Calculated properties

| Compound | Space group | measured | Theory | Remark | Result |
|---|---|---|---|---|---|
| tetragonal Ti3AuAl2 | P4/mmm | - | EAM (force field) | - | Hill shear modulus 20.63 GPa; modulus of elasticity (Hill average) 56.05 GPa; elastic stiffness constant C11 125.2 GPa; elastic stiffness constant C12 35.43 GPa; elastic stiffness constant C13 52.79 GPa; elastic stiffness constant C33 73.57 GPa |
| TiV2Mo | Fm-3m | - | PET-MAD-S 1.6 (machine-learned potential) | - | Hill shear modulus 22.22 GPa; modulus of elasticity (Hill average) 63.60 GPa; elastic stiffness constant C11 191.9 GPa; elastic stiffness constant C12 134.8 GPa; elastic stiffness constant C44 18.76 GPa; polycrystalline Poisson's ratio ν (Hill average) 0.431 |
| orthorhombic Mg2CdY3Au2Ag | Amm2 | - | MACE-MPA-0 (machine-learned potential) | - | Hill shear modulus 24.06 GPa; modulus of elasticity (Hill average) 64.31 GPa; highest zone-center phonon frequency of the computed cell 230.7 cm^-1; E_mix (ref. Mg3Y3Au2Ag and Cd3Y3Au2Ag, both P-62m) -8.391 meV/atom; polycrystalline Poisson's ratio ν (Hill average) 0.337; v_L (polycrystal) 3.644 km/s |
| tetragonal Sc8Co3Au3Cu2 | I4/mmm | - | PET-OMat-S (machine-learned potential) | - | Hill shear modulus 33.92 GPa; modulus of elasticity (Hill average) 91.28 GPa; highest zone-center phonon frequency of the computed cell 252.2 cm^-1; E_mix (ref. Sc4Au3Cu and Sc4Co3Cu, both P4/mmm) 49.85 meV/atom; polycrystalline Poisson's ratio ν (Hill average) 0.346; v_L (polycrystal) 4.403 km/s |
| monoclinic Hf3PTe3 | P21/m | - | SevenNet-0 (machine-learned potential) | - | Hill shear modulus 28.37 GPa; modulus of elasticity (Hill average) 73.45 GPa; polycrystalline Poisson's ratio ν (Hill average) 0.294; v_L (polycrystal) 3.276 km/s; polycrystalline transverse sound velocity 1.768 km/s; θ_D from elastic constants 201.4 K |
| V3Rh2Pt | P4/mmm | - | PET-MAD-S 1.6 (machine-learned potential) | - | Hill shear modulus 95.53 GPa; modulus of elasticity (Hill average) 250.5 GPa; elastic stiffness constant C11 391.5 GPa; elastic stiffness constant C12 102.8 GPa; elastic stiffness constant C13 165.7 GPa; elastic stiffness constant C33 338.3 GPa |
| tetragonal MnCoNi2 | I4/mmm | - | PET-OMat-S (machine-learned potential) | - | Hill shear modulus 80.45 GPa; modulus of elasticity (Hill average) 205.5 GPa; elastic stiffness constant C11 200.2 GPa; elastic stiffness constant C12 134.5 GPa; elastic stiffness constant C13 119.5 GPa; elastic stiffness constant C33 238.8 GPa |
| normal spinel magnesium gallate | - | C11 280.2 GPa (spinel, single crystal, 295 K, resonant ultrasound spectroscopy), C12 148 GPa (spinel, single crystal, 295 K, resonant ultrasound spectroscopy), C44 129.9 GPa (spinel, single crystal, 295 K, resonant ultrasound spectroscopy) | DFT (r2SCAN) | - | Hill shear modulus 86.70 GPa; modulus of elasticity (Hill average) 225.2 GPa; elastic stiffness constant C11 258.1 GPa; elastic stiffness constant C12 150.9 GPa; elastic stiffness constant C44 119.7 GPa; polycrystalline Poisson's ratio ν (Hill average) 0.299 |
| Ni5Hg | Cmmm | - | SevenNet-0 (machine-learned potential) | - | Hill shear modulus 38.61 GPa; modulus of elasticity (Hill average) 106.7 GPa; polycrystalline Poisson's ratio ν (Hill average) 0.382; v_L (polycrystal) 4.287 km/s; polycrystalline transverse sound velocity 1.874 km/s; θ_D from elastic constants 271.9 K |
| monoclinic Ti2HgCl4 | C2/m | - | BEEF-vdW | doubtful: it relaxed to a cell whose proportions differ from the given one's by over 8% | Hill shear modulus 8.64 GPa; modulus of elasticity (Hill average) 21.57 GPa; polycrystalline Poisson's ratio ν (Hill average) 0.248 |
| BaCaZnNSb | P21/m | - | MACE-MPA-0 (machine-learned potential) | - | Hill shear modulus 21.52 GPa; modulus of elasticity (Hill average) 54.96 GPa; highest zone-center phonon frequency of the computed cell 527.2 cm^-1; E_mix (ref. Ca2ZnNSb and Ba2ZnNSb, both P21/m) -3.063 meV/atom; polycrystalline Poisson's ratio ν (Hill average) 0.277; v_L (polycrystal) 3.759 km/s |
| orthorhombic Pb2Sn4TeSSe4 | Cmmm | - | DFT (PBEsol) | - | Hill shear modulus 28.41 GPa; modulus of elasticity (Hill average) 72.32 GPa; polycrystalline Poisson's ratio ν (Hill average) 0.273; v_L (polycrystal) 3.646 km/s; polycrystalline transverse sound velocity 2.038 km/s; θ_D from elastic constants 223.5 K |
| Y2RhSn | P21/m | - | PET-MAD-S 1.6 (machine-learned potential) | - | Hill shear modulus 22.96 GPa; modulus of elasticity (Hill average) 62.24 GPa; polycrystalline Poisson's ratio ν (Hill average) 0.356; v_L (polycrystal) 3.922 km/s; polycrystalline transverse sound velocity 1.856 km/s; θ_D from elastic constants 213.0 K |
| tetragonal Hf2Ni2GaBi | I-42d | - | PET-OMat-S (machine-learned potential) | - | Hill shear modulus 71.19 GPa; modulus of elasticity (Hill average) 179.1 GPa; elastic stiffness constant C11 232.3 GPa; elastic stiffness constant C12 72.13 GPa; elastic stiffness constant C13 69.04 GPa; elastic stiffness constant C33 225.7 GPa |
| monoclinic In3Ga4PAs6 | Cm | - | DFT (PBEsol) | - | Hill shear modulus 34.78 GPa; modulus of elasticity (Hill average) 88.13 GPa; polycrystalline Poisson's ratio ν (Hill average) 0.267; Vickers hardness (empirical model) 5.252 GPa |
| Mg4Ir2GeSi | P-6m2 | - | PET-OMat-S (machine-learned potential) | - | Hill shear modulus 62.61 GPa; modulus of elasticity (Hill average) 156.2 GPa; elastic stiffness constant C11 223.4 GPa; elastic stiffness constant C12 103.4 GPa; elastic stiffness constant C13 48.39 GPa; elastic stiffness constant C33 132.2 GPa |
| orthorhombic Ta2Ti3C5 | Immm | - | PET-OMat-S (machine-learned potential) | - | Hill shear modulus 181.6 GPa; modulus of elasticity (Hill average) 446.0 GPa; polycrystalline Poisson's ratio ν (Hill average) 0.228; v_L (polycrystal) 7.639 km/s; polycrystalline transverse sound velocity 4.535 km/s; θ_D from elastic constants 679.9 K |
| orthorhombic HgZnCd2S4 | Amm2 | - | WC | - | Hill shear modulus 17.02 GPa; modulus of elasticity (Hill average) 47.29 GPa; highest zone-center phonon frequency of the computed cell 325.6 cm^-1; E_mix (ref. HgZn3S4 and HgCd3S4, both Amm2) 12.10 meV/atom; polycrystalline Poisson's ratio ν (Hill average) 0.389; v_L (polycrystal) 4.113 km/s |
| hexagonal Ba6Zn6Ge3Sn2Si | P-62m | - | PET-MAD-S 1.6 (machine-learned potential) | - | Hill shear modulus 30.26 GPa; modulus of elasticity (Hill average) 74.08 GPa; highest zone-center phonon frequency of the computed cell 292.3 cm^-1; E_mix (ref. Ba2Zn2GeSn and Ba2Zn2GeSi, both P-6m2) -1.540 meV/atom; polycrystalline Poisson's ratio ν (Hill average) 0.224; v_L (polycrystal) 3.945 km/s |
| Sr2Au3Ag | Cm | - | MACE-MPA-0 (machine-learned potential) | - | Hill shear modulus 16.45 GPa; modulus of elasticity (Hill average) 43.72 GPa; polycrystalline Poisson's ratio ν (Hill average) 0.329; v_L (polycrystal) 2.619 km/s; polycrystalline transverse sound velocity 1.321 km/s; θ_D from elastic constants 149.5 K |
| monoclinic Y3Ga2Ge2 | C2/m | - | PET-OMat-S (machine-learned potential) | - | Hill shear modulus 47.17 GPa; modulus of elasticity (Hill average) 116.3 GPa; polycrystalline Poisson's ratio ν (Hill average) 0.232; v_L (polycrystal) 4.811 km/s; polycrystalline transverse sound velocity 2.841 km/s; θ_D from elastic constants 332.5 K |
| cubic Cu4CdSn3Bi4 | P-43m | - | MACE-MPA-0 (machine-learned potential) | - | Hill shear modulus 9.53 GPa; modulus of elasticity (Hill average) 26.97 GPa; highest zone-center phonon frequency of the computed cell 107.1 cm^-1; E_mix (ref. CuSnBi and CuCdBi, both F-43m) -1.485 meV/atom; polycrystalline Poisson's ratio ν (Hill average) 0.416; v_L (polycrystal) 2.748 km/s |
| monoclinic Cd4HgS4Te | Cm | - | PET-MAD-S 1.6 (machine-learned potential) | - | Hill shear modulus 14.52 GPa; modulus of elasticity (Hill average) 39.97 GPa; polycrystalline Poisson's ratio ν (Hill average) 0.376; v_L (polycrystal) 3.635 km/s; polycrystalline transverse sound velocity 1.620 km/s; θ_D from elastic constants 181.0 K |
| HfZr2MoC4 | R3m | - | MACE-MPA-0 (machine-learned potential) | - | Hill shear modulus 175.2 GPa; modulus of elasticity (Hill average) 437.7 GPa; elastic stiffness constant C11 507.4 GPa; elastic stiffness constant C12 170.8 GPa; elastic stiffness constant C13 187.2 GPa; elastic stiffness constant C33 517.2 GPa |
| monoclinic Hf2Ti2CrN4 | Cm | - | SevenNet-l3i5 (machine-learned potential) | - | Hill shear modulus 99.18 GPa; modulus of elasticity (Hill average) 255.0 GPa; highest zone-center phonon frequency of the computed cell 600.3 cm^-1; E_mix (ref. Ti4CrN4 and Hf4CrN4, both I4/m) 22.92 meV/atom; polycrystalline Poisson's ratio ν (Hill average) 0.286; v_L (polycrystal) 6.027 km/s |
| MgLaYAg | P4mm | - | SevenNet-0 (machine-learned potential) | - | Hill shear modulus 10.24 GPa; modulus of elasticity (Hill average) 28.42 GPa; elastic stiffness constant C11 53.25 GPa; elastic stiffness constant C12 38.13 GPa; elastic stiffness constant C13 38.66 GPa; elastic stiffness constant C33 45.72 GPa |
| tetragonal VCrFe4Pt18 | I4/mmm | - | PET-OMat-S (machine-learned potential) | not the ground state | Hill shear modulus 82.88 GPa; modulus of elasticity (Hill average) 218.6 GPa; highest zone-center phonon frequency of the computed cell 207.3 cm^-1; E_mix (ref. VFe2Pt9 and CrFe2Pt9, both P4/mmm) -1.109 meV/atom; polycrystalline Poisson's ratio ν (Hill average) 0.319; v_L (polycrystal) 4.181 km/s |
| orthorhombic V4Ru8Ga3Si | Pmmm | - | MACE-MPA-0 (machine-learned potential) | - | Hill shear modulus 120.2 GPa; modulus of elasticity (Hill average) 311.5 GPa; highest zone-center phonon frequency of the computed cell 297.5 cm^-1; E_mix (ref. VRu2Ga and VRu2Si, both P42/mmc) -0.071 meV/atom; polycrystalline Poisson's ratio ν (Hill average) 0.296; v_L (polycrystal) 6.579 km/s |
| hexagonal SrPd2Ga | P63/mmc | - | SevenNet-l3i5 (machine-learned potential) | - | Hill shear modulus 20.41 GPa; modulus of elasticity (Hill average) 55.07 GPa; elastic stiffness constant C11 109.3 GPa; elastic stiffness constant C12 63.93 GPa; elastic stiffness constant C13 38.65 GPa; elastic stiffness constant C33 71.26 GPa |
| In3AsS3 | Cm | - | PET-OMat-S (machine-learned potential) | - | Hill shear modulus 10.77 GPa; modulus of elasticity (Hill average) 28.44 GPa; polycrystalline Poisson's ratio ν (Hill average) 0.321; v_L (polycrystal) 3.129 km/s; polycrystalline transverse sound velocity 1.607 km/s; θ_D from elastic constants 173.8 K |
| monoclinic BaSr4O5 | C2/m | - | MACE-MPA-0 (machine-learned potential) | - | Hill shear modulus 50.83 GPa; modulus of elasticity (Hill average) 125.9 GPa; polycrystalline Poisson's ratio ν (Hill average) 0.239; v_L (polycrystal) 5.377 km/s; polycrystalline transverse sound velocity 3.149 km/s; θ_D from elastic constants 393.8 K |
| orthorhombic Zn2CdO3 | Cmc21 | - | DFT (r2SCAN) | - | Hill shear modulus 31.44 GPa; modulus of elasticity (Hill average) 87.52 GPa; E_mix (ref. ZnO and CdO, both P63mc) -1.234 meV/atom; polycrystalline Poisson's ratio ν (Hill average) 0.392; v_L (polycrystal) 5.360 km/s; polycrystalline transverse sound velocity 2.261 km/s |